DFT (PBEsol) run on FeB-type TiSi, neutral boron at an interstitial site (Bᵢ), supercell of 32 atoms finished: D(E) averaged from about 0.4 eV below to about 0.4 eV above EF = 0.421 states/eV per atom
DFT-LDA run on 4H-GeC [No. 186], neutral missing germanium atom (V_Ge) (site 1 of 2), 32-atom supercell at -2% (0001) epitaxial strain (remark: doubtful) finished: M_tot per cell = 0.435 μ_B, highest spin moment of any atom = 0.159 μ_B